Simulation summary

At the HSE level, ZrIrCoAl (space group F-43m) (+2.4% (001) biaxial strain, out-of-plane dimension fixed) shows a lowest optical phonon frequency at Γ (imaginary shown as negative) of 144.4 cm⁻¹. According to LDA (VWN), SnBiO2I (space group I4mm) has a CBM effective mass of 0.24 m0. According to PET-OMAD-S (machine-learned potential), Co2Al3Si (space group Pn-3m) has a V/N of 14.0 Å³ per atom. At the HSE level, NaAgGa2Te4 (space group I-4) ((001) biaxial strain, ε = -1.5%) shows a computed VBM–CBM gap of 1.67 eV. At the GAM level, Cs2CdZnF6 (space group Fm-3m) shows a CBM effective mass of 0.43 m0. At the r²SCAN level, SrTiF6 (space group R-3) shows a V/N of 19.7 Å³ per atom. At the GW (G₀W₀@r2SCAN) level, Sc2InAlN4 (space group P2/m) (under uniaxial strain of +2.4% in the [100] direction) shows a computed minimum direct band gap of 2.759 eV. According to HSE, ScW5 (space group Cmmm) (remark: doubtful: it includes the strain energy of another functional's geometry) has a heat of formation of 0.15 eV/atom.